Task: estimate the DFT-r2SCAN result for YbSb2O4Br (P4/mmm).
Answer: mass density 7.24 g/cm3, decomposition energy ΔEd (compound minus competing phases) -31 meV atom⁻¹, crystal binding energy relative to isolated atoms 4.49 eV atom⁻¹ and D(EF) 0.17 per eV per atom

Task: estimate the DFT-r2SCAN result for BeB12C2 (R-3m).
Answer: mass density 2.43 g/cm3, crystal binding energy relative to isolated atoms 6.27 eV atom⁻¹ and D(EF) 0.20 per eV per atom

Task: estimate the DFT-r2SCAN result for BaHg2In (Fm-3m).
Answer: mass density 9.23 g/cm3, crystal binding energy relative to isolated atoms 1.83 eV atom⁻¹ and D(EF) 0.50 per eV per atom

Q: What does r²SCAN+U give for SrLaCoMnO6 (Cm)?
A: The mass density is 6.32 g/cm3 and the decomposition energy ΔEd (compound minus competing phases) is 0 meV atom⁻¹.

Q: What does DFT-PBE give for Ta5ZnB4 (P4/m)?
A: The mass density is 13.68 g/cm3, the decomposition energy ΔEd (compound minus competing phases) is 102 meV atom⁻¹, the crystal binding energy relative to isolated atoms is 7.25 eV atom⁻¹ and the D(EF) is 0.31 per eV per atom.

Task: estimate the DFT-r2SCAN result for B6S (R-3m).
Answer: mass density 2.59 g/cm3 and crystal binding energy relative to isolated atoms 6.01 eV atom⁻¹

Q: What does DFT-PBE give for TiTa3Ir4 (P4/mmm)?
A: The mass density is 17.77 g/cm3, the decomposition energy ΔEd (compound minus competing phases) is 11 meV atom⁻¹, the crystal binding energy relative to isolated atoms is 8.02 eV atom⁻¹ and the D(EF) is 0.86 per eV per atom.

Task: estimate the DFT-r2SCAN result for Mn2PdBi2 (P63mc).
Answer: mass density 9.19 g/cm3, decomposition energy ΔEd (compound minus competing phases) 56 meV atom⁻¹, crystal binding energy relative to isolated atoms 3.20 eV atom⁻¹ and D(EF) 0.27 per eV per atom

Q: What does DFT-r2SCAN give for rubidium calcium chloride (Cmcm)?
A: The mass density is 2.64 g/cm3, the decomposition energy ΔEd (compound minus competing phases) is 7 meV atom⁻¹ and the crystal binding energy relative to isolated atoms is 3.92 eV atom⁻¹.

Task: estimate the DFT-r2SCAN result for BaCdTl (P6_3/mmc).
Answer: mass density 7.46 g/cm3, crystal binding energy relative to isolated atoms 2.16 eV atom⁻¹ and D(EF) 0.58 per eV per atom

Task: estimate the DFT-r2SCAN result for TlTaO3 (Ima2).
Answer: mass density 9.53 g/cm3 and crystal binding energy relative to isolated atoms 6.19 eV atom⁻¹

Q: What does r²SCAN+U+rVV10 give for WOI3 (P4_2/mnm)?
A: The mass density is 6.33 g/cm3 and the decomposition energy ΔEd (compound minus competing phases) is -38 meV atom⁻¹.

Q: What does DFT-r2SCAN give for Sc2RhIr4AlB2 (P4/mbm)?
A: The mass density is 12.73 g/cm3, the decomposition energy ΔEd (compound minus competing phases) is -4 meV atom⁻¹, the crystal binding energy relative to isolated atoms is 6.81 eV atom⁻¹ and the D(EF) is 0.15 per eV per atom.

Task: estimate the r²SCAN+rVV10 result for Mn3Sb2 (P4_2/mcm).
Answer: mass density 5.55 g/cm3 and crystal binding energy relative to isolated atoms 3.31 eV atom⁻¹

Q: What does r²SCAN+rVV10 give for Sc2CF2 (P6_3mc)?
A: The mass density is 3.69 g/cm3, the decomposition energy ΔEd (compound minus competing phases) is 12 meV atom⁻¹ and the crystal binding energy relative to isolated atoms is 6.30 eV atom⁻¹.

Task: estimate the DFT-HSE06 result for Sr9Dy4Ga2O18 (P-3c1).
Answer: mass density 6.36 g/cm3 and decomposition energy ΔEd (compound minus competing phases) 70 meV atom⁻¹

Q: What does optB86b-vdW give for yttrium oxychloride (I4/mmm)?
A: The mass density is 3.69 g/cm3 and the decomposition energy ΔEd (compound minus competing phases) is 61 meV atom⁻¹.

Q: What does DFT-r2SCAN give for Li2Mn5Ga3Al2 (P4/mmm)?
A: The mass density is 5.33 g/cm3, the decomposition energy ΔEd (compound minus competing phases) is 55 meV atom⁻¹, the crystal binding energy relative to isolated atoms is 3.14 eV atom⁻¹ and the D(EF) is 0.30 per eV per atom.

Task: estimate the DFT-r2SCAN result for NaTaF6 (Fm-3m).
Answer: mass density 3.62 g/cm3 and crystal binding energy relative to isolated atoms 5.26 eV atom⁻¹

Task: estimate the r²SCAN+U result for Rb2FeO(PO4) (Cc).
Answer: mass density 3.45 g/cm3 and decomposition energy ΔEd (compound minus competing phases) 18 meV atom⁻¹

Task: estimate the DFT-r2SCAN result for CaLaIn4 (P6_3/mmc).
Answer: mass density 6.23 g/cm3, decomposition energy ΔEd (compound minus competing phases) 32 meV atom⁻¹, crystal binding energy relative to isolated atoms 3.20 eV atom⁻¹ and D(EF) 0.64 per eV per atom

Task: estimate the DFT-PBE result for Li4Mn2As3 (I4/mmm).
Answer: mass density 3.77 g/cm3, decomposition energy ΔEd (compound minus competing phases) 82 meV atom⁻¹, crystal binding energy relative to isolated atoms 3.04 eV atom⁻¹ and D(EF) 0.33 per eV per atom

Task: estimate the DFT-r2SCAN result for MnCuGe (Pnma).
Answer: mass density 7.47 g/cm3, crystal binding energy relative to isolated atoms 3.78 eV atom⁻¹ and D(EF) 0.33 per eV per atom

Q: What does r²SCAN+rVV10 give for β-KBiP2Se6?
A: The mass density is 4.82 g/cm3, the decomposition energy ΔEd (compound minus competing phases) is -28 meV atom⁻¹ and the crystal binding energy relative to isolated atoms is 3.17 eV atom⁻¹.